DFT results

1. paired Mg_Al and V_N at the 180° DW on (10-10) in wz-AlN, zigzag-type IDB*, q = +2, defect coordinates (0.333, 0.667, 0) and (-0.333, 0.333, 0) referred to the non-polar parent structure, defect coverage of one per 93 Å² of wall, planar wall displacement: r²SCAN on r²SCAN+rVV10 geometries (remark: not checked against measurements) ΔE‡ for motion of the undefected domain wall, same area of wall 3.110 eV